Computed values

Q: What does rigid-ion Morse (force field) give for Ba₃ZrSn₂O₉ [P4/mmm, tetragonal] (remark: without LO-TO splitting)?
A: The highest Γ-point phonon frequency is 864 cm-1.

Task: estimate the PET-MAD-S 1.6 (machine-learned potential) result for InBPAs [R3m, rhombohedral] (remark: without LO-TO splitting).
Answer: highest Γ-point phonon frequency 804 cm-1

Task: estimate the DFT-PBEsol result for CaTiO3 [R3m] (remark: without LO-TO splitting).
Answer: highest Γ-point phonon frequency 631 cm-1

Q: What does MACE-MPA-0 (machine-learned potential) give for InAlO₃ [R3c, rhombohedral] (remark: without LO-TO splitting)?
A: The highest Γ-point phonon frequency is 650 cm-1.

Q: What does DFT-PBEsol give for cubic Li₃Bi ((001) in-plane biaxial strain of +1.2%) (remark: without LO-TO splitting)?
A: The highest Γ-point phonon frequency is 323 cm-1.

Task: estimate the PET-MAD-S 1.6 (machine-learned potential) result for La₂AlAs₃ [P-6m2, hexagonal] (remark: without LO-TO splitting).
Answer: highest Γ-point phonon frequency 254 cm-1

Task: estimate the DFT-PBEsol result for Al4P2AsSb [R3m] (remark: without LO-TO splitting).
Answer: highest Γ-point phonon frequency 443 cm-1

Task: estimate the PET-MAD-S 1.6 (machine-learned potential) result for Li₂HfWS₆ [R3, rhombohedral] (remark: without LO-TO splitting).
Answer: highest Γ-point phonon frequency 460 cm-1

Task: estimate the DFT-r2SCAN result for Sn₂N₂S [P6₃/mmc, hexagonal] (remark: without LO-TO splitting).
Answer: highest Γ-point phonon frequency 590 cm-1

Q: What does MACE-MPA-0 (machine-learned potential) give for MnPC [Pmm2, orthorhombic] (remark: without LO-TO splitting)?
A: The highest Γ-point phonon frequency is 431 cm-1.

Q: What does DFT-r2SCAN give for SnWO₅ [Pm, monoclinic] (remark: without LO-TO splitting)?
A: The highest Γ-point phonon frequency is 898 cm-1.

Task: estimate the MACE-MPA-0+D3(BJ) (machine-learned potential) result for MgGeN2 [R3m] (+1.6% biaxial strain in the (0001) plane, other dimensions held) (remark: without LO-TO splitting).
Answer: highest Γ-point phonon frequency 782 cm-1

Q: What does PET-OMat-S (machine-learned potential) give for HfVO₄ [P-4m2, tetragonal] (remark: without LO-TO splitting)?
A: The highest Γ-point phonon frequency is 670 cm-1.

Task: estimate the DFT-r2SCAN result for CdHgTe₂ [R3m, rhombohedral] (remark: without LO-TO splitting).
Answer: highest Γ-point phonon frequency 140 cm-1

Q: What does MACE-MPA-0+D3(BJ) (machine-learned potential) give for Hf₂ZrSSe₅ [P3m1, trigonal] ((0001) in-plane biaxial strain of +0.8%) (remark: without LO-TO splitting)?
A: The highest Γ-point phonon frequency is 297 cm-1.

Q: What does DFT-PBEsol give for Hg₃BN₃ [P4/mmm, tetragonal] (remark: without LO-TO splitting)?
A: The highest Γ-point phonon frequency is 1598 cm-1.